Calculated properties

monoclinic Sr3Au2Pb4 in C2/m was studied in rVV10 (remark: doubtful: it includes the strain energy of another functional's geometry), where its formation energy equals -0.49 eV per atom.

Within HSE06, the (10-11) surface of rhombohedral Ti7Ni6 in R-3m (film thickness 12.3 Å) is found to have a calculated band gap of 0.00 eV.

tetragonal Ba2Au5Sb3 in P-4m2 was studied in r2SCAN, where its density of states within about 0.4 eV of the Fermi level equals 0.311 states/eV per atom.

Within r2SCAN, the (110) surface of tetragonal Fe4IrAl5 in P4/mmm (film thickness 8.2 Å) is found to have a density of states within about 0.2 eV of the Fermi level of 0.468 states/eV per atom, a spin polarisation near the Fermi level of -29.23 % and a largest spin moment on one atom of 2.794 μB.